optB88-vdW predicts that Zr2NbSiC4 in P3m1 has a density of states within about 0.2 eV of the Fermi level of 0.385 states/eV per atom.
r2SCAN meta-GGA gives W2TaB6 in R-3m (-1.5% [11-20] uniaxial strain) a density of states within about 0.2 eV of the Fermi level of 0.286 states/eV per atom, an energy relative to the unstrained cell of 3.126 meV/atom and a uniaxial stress, positive in tension of -7.894 GPa.
HSE06 hybrid DFT gives Sn2PbCdTe4 in P2/m (fixed MgPbSn2Te4 cell) a density of states within about 0.2 eV of the Fermi level of 0.050 states/eV per atom.
GGA-PBEsol gives VWS2Te2 in P-6m2 a density of states within about 0.2 eV of the Fermi level of 0.690 states/eV per atom, a spin polarisation near the Fermi level of -34.26 % and a largest spin moment on one atom of 0.778 μB.